First-principles data

crystal  symmetry  case  functional  result
Cu₂CdGeSe₂S₂  C2  Cu_Cd defect  the study of a defect (r²SCAN, against HSE06's band edges)  formation energy of the defect with the Fermi level at mid-gap, under growth conditions that favour it 0.19 eV
L-LiTa₃O₈  -  Rh_Ta defect  the study of a defect (r²SCAN, against HSE06's band edges)  formation energy of the defect with the Fermi level at mid-gap, under growth conditions that favour it 1.40 eV
LaCO  C2/m  B_C defect  the study of a defect (r²SCAN+rVV10, against HSE06's band edges)  formation energy of the defect with the Fermi level at mid-gap, under growth conditions that favour it 0.66 eV
AlTaO₄  Pbcn  Niᵢ defect  the study of a defect (r²SCAN, against HSE06's band edges)  formation energy of the defect with the Fermi level at mid-gap, under growth conditions that favour it 0.76 eV; midgap interstitial formation energy E_form relative to the elemental phase 0.76 eV
Mg₆NiO₈  Fm3̄m  Ga_Mg defect  the study of a defect (r²SCAN, against HSE06's band edges, with one trapped carrier's self-interaction removed)  formation energy of the defect with the Fermi level at mid-gap, under growth conditions that favour it -0.09 eV; mid-gap defect formation energy minimised over sites and allowed chemical potentials -0.09 eV
HfTi3O8  P2/c  V on Ti's site  the study of a defect (r²SCAN, against HSE06's band edges)  formation energy of the defect with the Fermi level at mid-gap, under growth conditions that favour it -0.08 eV; mid-gap defect formation energy minimised over sites and allowed chemical potentials -0.08 eV
ordered Mg₀.₂Hg₀.₄Cd₀.₄Se  I4̄m2  Hᵢ defect  the study of a defect (r²SCAN+rVV10, against HSE06's band edges)  formation energy of the defect with the Fermi level at mid-gap, under growth conditions that favour it 0.96 eV
Sr₆CaSn(BO₃)₆  R3̄  Clᵢ defect  the study of a defect (r²SCAN, against HSE06's band edges, with one trapped carrier's self-interaction removed)  formation energy of the defect with the Fermi level at mid-gap, under growth conditions that favour it 2.42 eV; midgap interstitial formation energy E_form relative to the elemental phase 0.98 eV
ordered MgTe₀.₅Se₀.₅  R3m  Si_Te defect  the study of a defect (r²SCAN+rVV10, against HSE06's band edges)  formation energy of the defect with the Fermi level at mid-gap, under growth conditions that favour it 2.53 eV
Cu3PSe4  Pmn21  interstitial O  the study of a defect (r²SCAN, against HSE06's band edges)  formation energy of the defect with the Fermi level at mid-gap, under growth conditions that favour it 2.16 eV; midgap interstitial formation energy E_form relative to the elemental phase -0.63 eV
Cu₂GeO₃  Cc  Ga_Ge defect  the study of a defect (r²SCAN, against HSE06's band edges)  formation energy of the defect with the Fermi level at mid-gap, under growth conditions that favour it -0.02 eV; mid-gap defect formation energy minimised over sites and allowed chemical potentials -0.02 eV
CO₂  P4₂/mnm  N_O defect  the study of a defect (r²SCAN+rVV10, against HSE06's band edges)  formation energy of the defect with the Fermi level at mid-gap, under growth conditions that favour it 3.77 eV